DFT results

HSE06 predicts that Sc2SbTe (No. 166) has a D(E) averaged from about 0.4 eV below to about 0.4 eV above E_F of 0.427 states/eV per atom.
mBEEF predicts that TiV3N2 (No. 74) has a D(E) averaged from about 0.4 eV below to about 0.4 eV above E_F of 0.805 states/eV per atom.
HSE06 gives the point defect Vac_Si^0 (site 6 of 7) in SnSi7 (No. 11) (32-atom host supercell) a D(E) averaged from about 0.4 eV below to about 0.4 eV above E_F of 0.116 states/eV per atom.
HSE06 predicts that the point defect Ge_Te^0 (site 2 of 2) in Y8GaGe3Te4 (No. 166) (32-atom host supercell) has a D(E) averaged from about 0.4 eV below to about 0.4 eV above E_F of 0.398 states/eV per atom.
r2SCAN predicts that the point defect Pd_Ni (next to 12 Ni) in Fe3Ni13 (No. 187) (on 1 of 39 sublattice sites) has a D(E) averaged from about 0.4 eV below to about 0.4 eV above E_F of 0.789 states/eV per atom, a degree of spin polarisation around E_F of -63.57 %, a total spin moment per cell of 53.71 Bohr magnetons and a max. atomic spin moment m_s of 3.113 Bohr magnetons.
optB88-vdW predicts that the point defect Ti_Nb (site 4 of 4) in TaNbN2 (No. 156) (doped with 8.33% titanium) has a D(E) averaged from about 0.4 eV below to about 0.4 eV above E_F of 0.222 states/eV per atom.
HSE06 predicts that the point defect Vac_Sc^0 (6-fold site) in Sc3C2Sb (No. 194) (36-atom host supercell) (remark: doubtful: the average over energy may be far from the value at the Fermi level itself, and can even change the other way) has a D(E) averaged from about 0.4 eV below to about 0.4 eV above E_F of 0.441 states/eV per atom.
LDA gives NaCrF6 (No. 225) (remark: doubtful: the average over energy may be far from the value at the Fermi level itself, and can even change the other way) a D(E) averaged from about 0.4 eV below to about 0.4 eV above E_F of 0.522 states/eV per atom.